[DFT-r2SCAN] RbTl₃Ca₈CoTa₉NbSbO₃₉ (P1): shear modulus = 38 GPa, Young's modulus = 98 GPa
[DFT-r2SCAN] (331) D03 Fe₃Co surface: surface energy = 2.78 J/m²
[r²SCAN+rVV10] K₂Sc₆Te₉ (P3̄1m): bulk modulus = 34 GPa
[DFT-r2SCAN] (001) Ba₄Zn₂O surface (P4/nmm) (remark: on the first side of (001), N next to Ba, H to O): energy of NH3's fragments side by side in r2SCAN = -0.80 eV
[r²SCAN+rVV10] AgAlTe₂ (I4̄2d): formation energy = -0.40 eV per atom
[r²SCAN+rVV10] (132) HgZn₂Te₃ surface (Imm2): surface energy = 0.37 J/m²
[DFT-r2SCAN] Li6UHf2N6 (P-31m), neutral N vacancy, N-rich: formation energy = 4.35 eV
[DFT-r2SCAN] Ba₃NTe (Imma): calculated band gap = 0.00 eV
[DFT-r2SCAN] Sr₂Ce₂O₅ (Pbam) (remark: the magnetic order is undecided): magnetic moment = 0.22 μB per atom
[DFT-r2SCAN] SrW6O12 (R-3), (3-1-21) surface (remark: may be polar): surface energy = 0.99 J/m²
[DFT-HSE06] CdSnS₂ (R3̄m): calculated band gap = 0.80 eV
[DFT-r2SCAN] Co₄Al₃Si (P4/mmm): magnetic moment = 0.20 μB per atom